{"formula": "KRhP", "sg": "P4/nmm", "case": "compare: mixture", "xc": "PBE against the same mixture", "energy in PBE above the mixture of its competing phases [meV per atom]": -11}
{"formula": "AlAcO3", "sg": "Pm-3m, cubic", "case": "compare: mixture", "xc": "PBE against the same mixture", "energy in PBE above the mixture of its competing phases [meV per atom]": -70}
{"formula": "MgO2", "sg": "Pa-3", "case": "compare: mixture", "xc": "PBE against the same mixture", "energy in PBE above the mixture of its competing phases [meV per atom]": 117}
{"formula": "Ca2Pd8As", "sg": "P4/mmm", "case": "compare: mixture", "xc": "PBE against the same mixture", "energy in PBE above the mixture of its competing phases [meV per atom]": 35}
{"formula": "Zr3YN5", "sg": "Cm, monoclinic", "case": "compare: mixture", "xc": "PBE against the same mixture", "energy in PBE above the mixture of its competing phases [meV per atom]": 38}